We ran r2SCAN on As substituting for Si at the coincidence interface of Si-terminated NiSi2(111) with Ti-terminated TiN(111) (substituting on the most compressed Si site, one solute atom per 0.88 nm², matched at 7:12 surface cells, rotated by 10.9°, TiN strained by -2.8% and -2.8%) (remark: not checked against measurements; an idealized interface, with no sites tried inside the TiN) and found that its bulk-to-segregation-site energy difference for the solute, substitutional in bulk NiSi2 as reference (negative = exothermic segregation) is 0.17 eV.